First-principles data

When tetrakis(dimethylamido)hafnium adsorbed on a full inhibitor layer of thiophene (bound by thiophene → C4H4S*; 2.5 per nm²) on bare Ru(0001) (1.57 nm² cell, gas at 10 Pa) is calculated with transition-state theory on r²SCAN+rVV10 (remark: not checked against measurements; with estimated vibrations), the log10 of the equilibrium fractional coverage by the intact molecule at 250 °C, ignoring reactions is -8.7.
We ran rev-vdW-DF2 on r²SCAN+rVV10 geometries on one CO molecule in H-free amorphous silicon oxycarbide with 9 at.% C (Si42C10O64 model) (site of lowest insertion energy in one supercell, nearest atom of the unperturbed glass 3.07 Å from its center, tightest contact C–O 2.94 Å) (remark: not checked against measurements; the glass is a bond-switching model; for the intact gas, which may also react with the glass) and found that its gas insertion energy E_ins (w.r.t. the free gas, negative for binding) is -0.30 eV.
We ran B2GP-PLYP-D3(BJ)//ωB97X-D3(BJ) on the AgCl + C2H4 dissociation channel of the isolated AgCl(C2H4) molecule (remark: not checked against measurements) and found that its bond strength (BDE, 0 K) is 1.20 eV.
We ran DFT-HSE06 on N on O's site in amorphous InGaZnO4 (cooled at 3 K/ps) (at an O site originally bonded to Ga at 1.88 Å, Zn at 2.02 Å, Zn at 2.10 Å, In at 2.29 Å) (remark: a learned potential made the glass; not checked against measurements, and a related check on crystals missed; a single hole may be bound too weakly; one site in one model) and found that its (0/-1) acceptor level below the conduction band is 0.85 eV and its (0/-1) acceptor level above the valence band is 1.74 eV.
When one HF molecule in silicon (amorphous, hydrogenated, 10 at.% H, cell formula H12Si108) (bottleneck of one simulation cell, 10-membered Si ring, centred 2.08 Å from the closest atom of the pristine glass, closest contact H···Si 2.29 Å) is calculated with PBE0-D3(BJ) on r²SCAN+rVV10 geometries (remark: not checked against measurements; a learned potential made the glass; for the intact gas, which may also react with the glass), the permeation barrier (highest point on the lowest-barrier path through the glass, relative to the free gas) is 3.29 eV and the percolation barrier for diffusion through the glass, measured from the deepest site is 3.58 eV.
When an interstitial Li solute atom in hydrogen-containing amorphous silicon nitride (SiN:H, 20% H) (charge state 0, averaged over cells) is calculated with r²SCAN+rVV10 on r²SCAN geometries (remark: not checked against measurements; the glass is a bond-switching model; charge or spin leaves the guest in some cells; the guest binds to a flaw of the glass in some cells), the effective migration barrier over 10 Å, measured from the lowest site is 1.16 eV.
When Co at a substitutional site in Au in Fm-3m is calculated with DFT-r2SCAN (remark: the same calculation in PBEsol missed its lab check), the relaxation volume ΔV_rel is -4.3 Å3, the formation energy sensitivity to equibiaxial tensile strain in the (111) plane, ∂E_form/∂ε is 22 meV/% and the dE_f/dε (uniaxial stress ∥ [100], tensile ε > 0) is 3 meV/%.
We ran r²SCAN ΔSCF on r²SCAN+rVV10 geometries on an N atom (in H7NSi3; bonded to 3 Si, and to Si of the surface) of reacted trisilylamine (split into H7NSi3 (on Co and Si), H (on Co) and H (on Co and Si)) on uncovered (111) face of CoSi2 with a terminal silicon–cobalt–silicon trilayer (coverage = 0.91/nm2) (remark: not checked against measurements; other products may be lower) and found that its N 1s binding energy shift relative to N bonded to 3 Si in gas-phase SiH3(NSi2H6), with the work function of the adsorbate-free surface added is -0.61 eV, its nitrogen 1s chemical shift (initial-state part, relative to nitrogen bonded to 3 Si in SiH3(NSi2H6) vapour, after adding the work function of the surface without adsorbates) is 2.06 eV and its screening contribution to the N 1s binding energy shift with respect to N bound to 3 Si in gaseous SiH3(NSi2H6), with the work function of the adsorbate-free surface added is -2.67 eV.
When the etch step Cl2(g) → Cl (held as an anion, near the surface but with no covalent bond to it) + Cl (on the site's own Si and its neighbour Ge), with the surface's Si-Ge parted (the first reaction of Cl2 near the Si-Ge back bond of (*Ge)(*GeCl)(*Si)SiCl) on Si0.5Ge0.5(100)-2×1 capped with one Cl per dimer atom (surface unit cell of 1.22 nm²) is calculated with r²SCAN+rVV10 (remark: one random arrangement of the alloy), the ΔZPE of activation from the adsorbed state is -0.01 eV, the difference in zero-point vibrational energy between the transition state and the separated reactants is 0.00 eV, the change in zero-point energy on adsorption, before reaction is 0.01 eV and the difference in zero-point vibrational energy between the product and the separated reactants is 0.03 eV.
When a surface Ti atom (bonded to 8 Si, and to C of the adsorbate; level with the adsorbate-free surface's top heavy atom) beside reacted SiHMe3 (split into C3H9Si (on Si and Ti) and H (on Si and Ti)) on clean (001) face of TiSi2 in the C54 structure (coverage = 0.64/nm2) is calculated with PBEsol ΔSCF on r²SCAN+rVV10 geometries (remark: its lab check passed, but had no case like this; the thin slab distorts; the surface is metastable, as it has a lower form; its calibration, in a metal, may not carry over; other products may be lower), the binding energy Eb of the titanium 2p3/2 level with respect to the Fermi energy after calibration to one experimental line is 453.91 eV.
We ran transition-state theory on optB88-vdW//r²SCAN+rVV10 on tetrakis(dimethylamido)hafnium adsorbed on a full inhibitor layer of bis(dimethylamino)dimethylsilane (bound by SiMe2(NMe2)2 + H* → SiC4H12N* + C2H7N; 2.0 per nm²), less one molecule per cell, on β-Si3N4(0001) surface with OH and NH densities of 6.0 and 6.0 nm⁻², respectively (supercell area 1.50 nm², p_gas = 10 Pa) (remark: not checked against measurements; the slab has a lower form; with estimated vibrations) and found that its log10 of the equilibrium fractional coverage by the intact molecule at 250 °C, ignoring reactions is -2.3.
We ran transition-state theory on r²SCAN+rVV10 on the reaction [C2H3O2]* + WF6 → F* + [C2H3O2]WF5 at a full inhibitor layer of acetic acid (bound by AcOH + OH* → C2H3O2* + H2O; 3.4 per nm²) on a-SiO2 (4.1 OH/nm²) (supercell area 1.45 nm², p_gas = 10 Pa) (remark: not checked against measurements; one patch of a glass that a learned potential made; the slab has a lower form; with estimated vibrations) and found that its Ea,des of the gaseous product at 400 °C (Arrhenius) is 1.03 eV, its log10 of the pre-exponential factor for product desorption in s⁻¹ at 400 °C is 20.0 and its log10 of the desorption rate constant of the gaseous product in s⁻¹ at 400 °C is 12.3.
When the cleavage of cyclo[CH(SiH3)CHCHCHCH]* into C5H5* and SiH3* on the Si-terminated (10-11) facet of hexagonal-phase MoSi2 is calculated with optB88-vdW//rev-vdW-DF2 (remark: not checked against measurements), the ΔE of reaction with adsorbates at infinite separation is -0.10 eV.
We ran r²SCAN+rVV10 on a C atom (bonded to 3 H and Si) of intact adsorbed SiMeCl3 on a-Al2O3 (7.2 OH/nm²) (coverage = 0.90/nm2) (remark: one small patch, and a learned potential made the glass; the surface is metastable, as it has a lower form; at best metastable, as a reacted form is lower; a bond of the surface opens) and found that its bond length d(C-H) is 1.09 Å, its bond length d(C-Si) is 1.85 Å and its vertical distance above the highest heavy atom of the adsorbate-free surface is 2.7 Å.
When the gas-phase dissociative electron attachment e⁻ + Zn(CH2Ph)Cl → Zn(CH2Ph) + Cl⁻ is calculated with B2GP-PLYP-D3(BJ)//ωB97X-D3(BJ) (remark: not checked against measurements), the thermodynamic energy threshold E_thr at 0 K is 0.99 eV.
When an O atom (bonded to 3 Ga; 3.29 Å from the defect) at interstitial H (charge -1; as H on metal; nearest metals Ga at 1.5 Å, Ga at 3.0 Å, Ga at 3.1 Å, Ga at 3.1 Å and Ga at 3.2 Å) in glassy Ga2O3 is calculated with DFT-r2SCAN (remark: such values missed their lab check; a learned potential made the glass; usually not the lowest form at this charge), the ¹⁷O quadrupole coupling constant (C_Q) is 5.86 MHz and the EFG tensor asymmetry is 0.47.